Calculations on ScRu5Al4 (space group P4/mmm) with r²SCAN yield an ω_p of 6.22 eV, a Fermi-surface rms average of v_F of 4.79 ×10⁵ m/s, a figure of merit ρ_0λ of 7.31 ×10⁻¹⁶ Ω m², a lowest free-carrier plasma energy of 4.99 eV, a highest plasma frequency ω_p in any direction of 6.75 eV and a figure of merit ρλ along the optimal transport axis of 6.06 ×10⁻¹⁶ Ω m².
With r²SCAN, we obtain for Sr2CuIn3 (space group Fmmm) an ω_p of 3.85 eV, a Fermi-surface rms average of v_F of 5.50 ×10⁵ m/s, a figure of merit ρ_0λ of 20.4 ×10⁻¹⁶ Ω m², a lowest free-carrier plasma energy of 3.47 eV, a highest plasma frequency ω_p in any direction of 4.47 eV and a figure of merit ρλ along the optimal transport axis of 14.6 ×10⁻¹⁶ Ω m².
With r²SCAN, we obtain for Y2Ni3Si5 (space group Ibam) an ω_p of 3.34 eV, a Fermi-surface rms average of v_F of 5.15 ×10⁵ m/s, a figure of merit ρ_0λ of 24.2 ×10⁻¹⁶ Ω m², a lowest free-carrier plasma energy of 2.67 eV, a highest plasma frequency ω_p in any direction of 3.74 eV and a figure of merit ρλ along the optimal transport axis of 19.5 ×10⁻¹⁶ Ω m².
With r²SCAN, we obtain for CeCdTl (space group P6_3/mmc) an ω_p of 2.29 eV, a Fermi-surface rms average of v_F of 3.18 ×10⁵ m/s, a figure of merit ρ_0λ of 32.9 ×10⁻¹⁶ Ω m², a lowest free-carrier plasma energy of 1.86 eV, a highest plasma frequency ω_p in any direction of 2.96 eV and a figure of merit ρλ along the optimal transport axis of 19.1 ×10⁻¹⁶ Ω m².
Calculations on Ca2Ir2GaAl (space group Ibam) with r²SCAN yield an ω_p of 3.25 eV, a Fermi-surface rms average of v_F of 4.33 ×10⁵ m/s, a figure of merit ρ_0λ of 23.2 ×10⁻¹⁶ Ω m², a lowest free-carrier plasma energy of 1.78 eV, a highest plasma frequency ω_p in any direction of 3.85 eV and a figure of merit ρλ along the optimal transport axis of 18.0 ×10⁻¹⁶ Ω m².
Calculations on CaLa3Bi4 (space group Pm-3m) with r²SCAN+rVV10 yield an ω_p of 2.55 eV, a Fermi-surface rms average of v_F of 3.89 ×10⁵ m/s and a figure of merit ρ_0λ of 30.8 ×10⁻¹⁶ Ω m².
Calculations on Sr3RhRu2O9 (space group P-3m1) with r²SCAN yield an ω_p of 3.27 eV, a Fermi-surface rms average of v_F of 5.15 ×10⁵ m/s, a figure of merit ρ_0λ of 25.8 ×10⁻¹⁶ Ω m², a lowest free-carrier plasma energy of 3.24 eV, a highest plasma frequency ω_p in any direction of 3.32 eV and a figure of merit ρλ along the optimal transport axis of 24.3 ×10⁻¹⁶ Ω m².
Calculations on Sc2ZnS (space group Cmcm) with r²SCAN yield an ω_p of 3.39 eV, a Fermi-surface rms average of v_F of 3.72 ×10⁵ m/s, a figure of merit ρ_0λ of 17.4 ×10⁻¹⁶ Ω m², a lowest free-carrier plasma energy of 2.71 eV, a highest plasma frequency ω_p in any direction of 3.77 eV and a figure of merit ρλ along the optimal transport axis of 14.4 ×10⁻¹⁶ Ω m².
Calculations on Na4TlCe3S8 (space group R-3m) with r²SCAN yield an ω_p of 1.11 eV, a Fermi-surface rms average of v_F of 0.91 ×10⁵ m/s, a figure of merit ρ_0λ of 73.1 ×10⁻¹⁶ Ω m², a lowest free-carrier plasma energy of 0.39 eV, a highest plasma frequency ω_p in any direction of 1.33 eV and a figure of merit ρλ along the optimal transport axis of 51.2 ×10⁻¹⁶ Ω m².
Calculations on BaSrHfNbO6 (space group F-43m) with r²SCAN yield an ω_p of 2.84 eV, a Fermi-surface rms average of v_F of 4.22 ×10⁵ m/s and a figure of merit ρ_0λ of 27.0 ×10⁻¹⁶ Ω m².
Calculations on Sc4InN3 (space group P6_3/mmc) with r²SCAN yield an ω_p of 3.85 eV, a Fermi-surface rms average of v_F of 5.87 ×10⁵ m/s, a figure of merit ρ_0λ of 20.2 ×10⁻¹⁶ Ω m², a lowest free-carrier plasma energy of 0.98 eV, a highest plasma frequency ω_p in any direction of 4.67 eV and a figure of merit ρλ along the optimal transport axis of 13.8 ×10⁻¹⁶ Ω m².
Calculations on AgPtTe4 (space group P2/m) with r²SCAN+rVV10 yield an ω_p of 4.05 eV, a Fermi-surface rms average of v_F of 6.23 ×10⁵ m/s, a figure of merit ρ_0λ of 20.1 ×10⁻¹⁶ Ω m², a lowest free-carrier plasma energy of 3.33 eV, a highest plasma frequency ω_p in any direction of 4.49 eV and a figure of merit ρλ along the optimal transport axis of 16.1 ×10⁻¹⁶ Ω m².
With r²SCAN, we obtain for Y3Ag2In4 (space group C2/m) an ω_p of 3.14 eV, a Fermi-surface rms average of v_F of 4.24 ×10⁵ m/s, a figure of merit ρ_0λ of 23.0 ×10⁻¹⁶ Ω m², a lowest free-carrier plasma energy of 2.76 eV, a highest plasma frequency ω_p in any direction of 3.46 eV and a figure of merit ρλ along the optimal transport axis of 19.0 ×10⁻¹⁶ Ω m².
With r²SCAN, we obtain for SmCoGe2 (space group Cmcm) an ω_p of 4.49 eV, a Fermi-surface rms average of v_F of 5.66 ×10⁵ m/s, a figure of merit ρ_0λ of 14.1 ×10⁻¹⁶ Ω m², a lowest free-carrier plasma energy of 2.65 eV, a highest plasma frequency ω_p in any direction of 5.48 eV and a figure of merit ρλ along the optimal transport axis of 9.68 ×10⁻¹⁶ Ω m².
With r²SCAN, we obtain for Ca2Ru2BP2 (space group C2/m) an ω_p of 3.68 eV, a Fermi-surface rms average of v_F of 5.68 ×10⁵ m/s, a figure of merit ρ_0λ of 21.2 ×10⁻¹⁶ Ω m², a lowest free-carrier plasma energy of 1.55 eV, a highest plasma frequency ω_p in any direction of 5.60 eV and a figure of merit ρλ along the optimal transport axis of 9.18 ×10⁻¹⁶ Ω m².
Calculations on Na2Mn2VSe6 (space group C2/m) with r²SCAN yield an ω_p of 0.64 eV, a Fermi-surface rms average of v_F of 1.66 ×10⁵ m/s, a figure of merit ρ_0λ of 234 ×10⁻¹⁶ Ω m², a lowest free-carrier plasma energy of 0.16 eV, a highest plasma frequency ω_p in any direction of 0.87 eV and a figure of merit ρλ along the optimal transport axis of 137 ×10⁻¹⁶ Ω m².
With r²SCAN, we obtain for YMg4Rh (space group Pmma) an ω_p of 3.69 eV, a Fermi-surface rms average of v_F of 4.44 ×10⁵ m/s, a figure of merit ρ_0λ of 17.4 ×10⁻¹⁶ Ω m², a lowest free-carrier plasma energy of 2.60 eV, a highest plasma frequency ω_p in any direction of 4.31 eV and a figure of merit ρλ along the optimal transport axis of 13.2 ×10⁻¹⁶ Ω m².
With r²SCAN, we obtain for SrRhPd2B (space group P4/mmm) an ω_p of 3.09 eV, a Fermi-surface rms average of v_F of 5.17 ×10⁵ m/s, a figure of merit ρ_0λ of 32.5 ×10⁻¹⁶ Ω m², a lowest free-carrier plasma energy of 2.85 eV, a highest plasma frequency ω_p in any direction of 3.50 eV and a figure of merit ρλ along the optimal transport axis of 25.0 ×10⁻¹⁶ Ω m².
With r²SCAN, we obtain for Mg2TiRh4Sn (space group P4/mmm) an ω_p of 3.79 eV, a Fermi-surface rms average of v_F of 5.72 ×10⁵ m/s, a figure of merit ρ_0λ of 21.5 ×10⁻¹⁶ Ω m², a lowest free-carrier plasma energy of 3.40 eV, a highest plasma frequency ω_p in any direction of 4.46 eV and a figure of merit ρλ along the optimal transport axis of 15.9 ×10⁻¹⁶ Ω m².
With r²SCAN, we obtain for Sr2Pd4PtSb3 (space group P-4m2) an ω_p of 4.36 eV, a Fermi-surface rms average of v_F of 5.57 ×10⁵ m/s, a figure of merit ρ_0λ of 14.9 ×10⁻¹⁶ Ω m², a lowest free-carrier plasma energy of 2.87 eV, a highest plasma frequency ω_p in any direction of 4.94 eV and a figure of merit ρλ along the optimal transport axis of 11.7 ×10⁻¹⁶ Ω m².
With r²SCAN, we obtain for SrPb (space group Cmcm) an ω_p of 2.88 eV, a Fermi-surface rms average of v_F of 5.84 ×10⁵ m/s, a figure of merit ρ_0λ of 37.4 ×10⁻¹⁶ Ω m², a lowest free-carrier plasma energy of 2.02 eV, a highest plasma frequency ω_p in any direction of 3.51 eV and a figure of merit ρλ along the optimal transport axis of 27.4 ×10⁻¹⁶ Ω m².
Calculations on Ni2PtCu (space group I4/mmm) with r²SCAN yield an ω_p of 5.36 eV, a Fermi-surface rms average of v_F of 4.02 ×10⁵ m/s, a figure of merit ρ_0λ of 9.20 ×10⁻¹⁶ Ω m², a lowest free-carrier plasma energy of 5.09 eV, a highest plasma frequency ω_p in any direction of 5.49 eV and a figure of merit ρλ along the optimal transport axis of 8.67 ×10⁻¹⁶ Ω m².
Calculations on Sr3Pd4P4 (space group Pmmm) with r²SCAN yield an ω_p of 3.04 eV, a Fermi-surface rms average of v_F of 5.24 ×10⁵ m/s, a figure of merit ρ_0λ of 29.2 ×10⁻¹⁶ Ω m², a lowest free-carrier plasma energy of 2.56 eV, a highest plasma frequency ω_p in any direction of 3.71 eV and a figure of merit ρλ along the optimal transport axis of 20.8 ×10⁻¹⁶ Ω m².
With r²SCAN, we obtain for LaScPd6 (space group P4/mmm) an ω_p of 3.90 eV, a Fermi-surface rms average of v_F of 6.04 ×10⁵ m/s, a figure of merit ρ_0λ of 20.3 ×10⁻¹⁶ Ω m², a lowest free-carrier plasma energy of 3.82 eV, a highest plasma frequency ω_p in any direction of 4.05 eV and a figure of merit ρλ along the optimal transport axis of 19.8 ×10⁻¹⁶ Ω m².
With r²SCAN, we obtain for NbCrB3 (space group Cmcm) an ω_p of 2.72 eV, a Fermi-surface rms average of v_F of 2.68 ×10⁵ m/s, a figure of merit ρ_0λ of 20.2 ×10⁻¹⁶ Ω m², a lowest free-carrier plasma energy of 2.57 eV, a highest plasma frequency ω_p in any direction of 2.93 eV and a figure of merit ρλ along the optimal transport axis of 17.9 ×10⁻¹⁶ Ω m².
Calculations on CaScSn (space group P4/nmm) with r²SCAN yield an ω_p of 1.03 eV, a Fermi-surface rms average of v_F of 2.87 ×10⁵ m/s, a figure of merit ρ_0λ of 135 ×10⁻¹⁶ Ω m², a lowest free-carrier plasma energy of 0.80 eV, a highest plasma frequency ω_p in any direction of 1.13 eV and a figure of merit ρλ along the optimal transport axis of 115 ×10⁻¹⁶ Ω m².
Calculations on YNiCu2Ga (space group Imm2) with r²SCAN yield an ω_p of 5.49 eV, a Fermi-surface rms average of v_F of 5.74 ×10⁵ m/s, a figure of merit ρ_0λ of 10.0 ×10⁻¹⁶ Ω m², a lowest free-carrier plasma energy of 3.83 eV, a highest plasma frequency ω_p in any direction of 6.23 eV and a figure of merit ρλ along the optimal transport axis of 7.69 ×10⁻¹⁶ Ω m².
Calculations on YAu2In (space group P6_3/mmc) with r²SCAN yield an ω_p of 4.89 eV, a Fermi-surface rms average of v_F of 6.44 ×10⁵ m/s, a figure of merit ρ_0λ of 14.5 ×10⁻¹⁶ Ω m², a lowest free-carrier plasma energy of 4.10 eV, a highest plasma frequency ω_p in any direction of 5.24 eV and a figure of merit ρλ along the optimal transport axis of 13.2 ×10⁻¹⁶ Ω m².
Calculations on ZrPd6Cu5 (space group Cmmm) with r²SCAN yield an ω_p of 4.47 eV, a Fermi-surface rms average of v_F of 5.62 ×10⁵ m/s, a figure of merit ρ_0λ of 15.0 ×10⁻¹⁶ Ω m², a lowest free-carrier plasma energy of 3.95 eV, a highest plasma frequency ω_p in any direction of 4.72 eV and a figure of merit ρλ along the optimal transport axis of 13.4 ×10⁻¹⁶ Ω m².
With r²SCAN, we obtain for YZnAl3 (space group I4mm) an ω_p of 3.89 eV, a Fermi-surface rms average of v_F of 5.77 ×10⁵ m/s, a figure of merit ρ_0λ of 20.1 ×10⁻¹⁶ Ω m², a lowest free-carrier plasma energy of 3.81 eV, a highest plasma frequency ω_p in any direction of 3.93 eV and a figure of merit ρλ along the optimal transport axis of 19.8 ×10⁻¹⁶ Ω m².
Calculations on La2Sc3Si4 (space group P21/c) with r²SCAN yield an ω_p of 1.84 eV, a Fermi-surface rms average of v_F of 1.86 ×10⁵ m/s, a figure of merit ρ_0λ of 28.5 ×10⁻¹⁶ Ω m², a lowest free-carrier plasma energy of 1.60 eV, a highest plasma frequency ω_p in any direction of 2.01 eV and a figure of merit ρλ along the optimal transport axis of 23.8 ×10⁻¹⁶ Ω m².
With r²SCAN, we obtain for Ag4InGa2 (space group Cmmm) an ω_p of 7.00 eV, a Fermi-surface rms average of v_F of 10.5 ×10⁵ m/s, a figure of merit ρ_0λ of 11.0 ×10⁻¹⁶ Ω m², a lowest free-carrier plasma energy of 6.61 eV, a highest plasma frequency ω_p in any direction of 7.46 eV and a figure of merit ρλ along the optimal transport axis of 9.59 ×10⁻¹⁶ Ω m².